{"compound": "In-Zn-O in the amorphous phase (In:Zn at. ratio 2:1)", "system": "O atom (bonded to 2 In and 2 Zn; 3.92 Å from the defect) at an O vacancy (charge 0; the missing O was bonded to 2 In and 2 Zn; nearest metals In at 1.7 Å, Zn at 2.2 Å, In at 2.4 Å, Zn at 2.6 Å and Zn at 3.3 Å)", "method": "HSE06 on r2SCAN geometries", "remark": "such values missed their lab check; a learned potential made the glass", "C_Q (e²qQ/h) of ¹⁷O [MHz]": 2.13}
{"compound": "Mg-Hf co-doped wurtzite AlN with 8.33% Mg and 8.33% Hf on the cation sites", "system": "(0001) thin film under -2% biaxial strain, one quasirandom Al₄₀Mg₄Hf₄N₄₈ supercell", "method": "r2SCAN+rVV10", "volume per cation [Å3]": 21.21, "lattice constant ratio (c/a)": 1.632, "average internal parameter u": 0.3795, "half the trace of the in-plane stress tensor (tensile positive) [GPa]": -8.9}
{"compound": "amorphous In2O3", "system": "O atom (bonded to 4 In; 2.95 Å from the defect) (the lower in coupling of 2 such) at interstitial H (charge -1; as H on metal; nearest metals In at 1.8 Å, In at 1.9 Å, In at 2.8 Å, In at 2.9 Å and In at 3.5 Å)", "method": "LAK on r2SCAN geometries", "remark": "such values missed their lab check; a learned potential made the glass; usually not the lowest form at this charge", "C_Q (e²qQ/h) of ¹⁷O [MHz]": -1.77}
{"compound": "bare (0001)-oriented ruthenium surface", "system": "C atom (in C14H16Ru; bonded to 2 H and 2 C; one of 2 alike) of reacted Ru(EtCp)2 (split into C14H16Ru (on Ru) and 2 × H (on Ru)), 0.99 nm⁻² coverage", "method": "PBEsol ΔSCF on r2SCAN+rVV10 geometries", "remark": "its lab check passed, but had no case like this; other products may be lower; the hole is probably overscreened in this small cell; a charge-transfer final state, so the main line may lie higher", "C 1s XPS peak position on a Fermi-referenced binding-energy scale calibrated with one measured line [eV]": 285.65}
{"compound": "GaN", "system": "boron–boron complex (BGa–BGa), charge +1, spin 1/2, about C1 symmetry, nucleus: Ga with 4 N at 1.94 to 2.00 Å, 3.26 Å from the atom with the most spin", "method": "hybrid DFT (HSE06)", "remark": "the isotropic part lacks core polarization", "Fermi contact term for ⁶⁹Ga [MHz]": -9.25, "b(⁶⁹Ga) (axial hf term, A∥ = a + 2b) [MHz]": 0.66}
{"compound": "Ti(CH3NCH2) adsorbed on Al-terminated Al3Ti(110)", "method": "rev-vdW-DF2", "sum of net atomic Bader charges over the adsorbate [e]": -0.58, "work function change upon adsorption at one adsorbate per 1.4 nm² [eV]": -0.45, "highest unscaled harmonic adsorbate frequency ω_max [cm⁻¹]": 2988}
{"compound": "Pd", "space_group": "Fm3̄m, No. 225", "system": "carbon at an interstitial site (Cᵢ), P_CH₄ = P_H₂ = 1 bar, solid solution only, compounds not considered", "method": "r2SCAN+rVV10 on rescaled r2SCAN geometries", "remark": "the same calculation in r2SCAN missed its lab check on heats of solution; run without spin, though r2SCAN would give the crystal moments; beyond the dilute limit, so only a formal value", "log₁₀ solubility of C (C/host atomic ratio) at 800 °C": -0.2}
{"compound": "amorphous multicomponent oxide with In, Ga and Zn cations in a mole ratio of 4:1:1", "system": "O atom (neighbours In at 2.08 Å (which has 6 O), In at 2.12 Å (5 O), In at 2.13 Å (5 O)), pristine, quenched model 3, 1 eV broadening, energies calibrated against the measured ZnO peak", "method": "LAK with a full core hole on r2SCAN geometries", "remark": "such values missed their lab check; a learned potential made the glass", "O K-edge onset energy (σ = 0.25 Mb) [eV]": 531.25, "O K-edge absorption centroid position in the 528–548 eV window [eV]": 538.36, "oxygen K-edge absorption peak energy (1st of 3 peaks) [eV]": 532.6, "energy of the 2nd of 3 peaks in the O K-edge XANES [eV]": 539.5, "O K-edge absorption peak energy (3rd of 3 peaks) [eV]": 545.6}
{"compound": "O vacancy near the interface of HfO₂/SiO₂ on the (110) surface of Si", "system": "1.9 Å into the amorphous SiO2 from interface 1, the upper (110) face of Si against SiO2, total charge 0, reaction: Si-Si + H2 → Si-H + H-Si", "method": "r2SCAN+rVV10", "remark": "one path at one site in one model; not checked against measurements", "activation energy of the forward reaction [eV]": 1.72, "back-reaction barrier, Eb,rev [eV]": 2.20, "EFS − EIS [eV]": -0.48}
{"compound": "GeCl₄ adsorbed on the hydroxylated (0001) surface of α-Al₂O₃, with 15.3 bridging OH groups per nm²", "system": "adsorbed as the whole molecule, 0.73 per square nanometre", "method": "ωB97M-V//r2SCAN+rVV10", "remark": "not checked against measurements", "adsorbate binding energy Eb (more negative = stronger binding) [eV]": -0.53}
{"compound": "W-site Pd in amorphous WN", "system": "arithmetic mean over sites", "method": "PBEsol on r2SCAN geometries", "remark": "not checked against measurements; a learned potential made the glass; some hops don't start from their lowest state; sites were chosen for an easy hop of the host's atom", "migration barrier into a neighboring W vacancy [eV]": 0.16}
{"compound": "gaseous ReH4", "system": "name: rhenium tetrahydride", "method": "binary-encounter-Bethe (BEB) theory on Hartree-Fock orbitals with an ωB97M-V threshold", "remark": "not checked against measurements; Hartree-Fock's electronic state may differ from DFT's", "Maxwellian-averaged ionization rate coefficient at an electron temperature of 2 eV [m³/s]": 2.6e-16, "Maxwellian-averaged ionization rate coefficient at an electron temperature of 3 eV [m³/s]": 1.9e-15, "Maxwellian-averaged ionization rate coefficient at an electron temperature of 5 eV [m³/s]": 1.2e-14, "Maxwellian-averaged ionization rate coefficient at an electron temperature of 10 eV [m³/s]": 5.8e-14}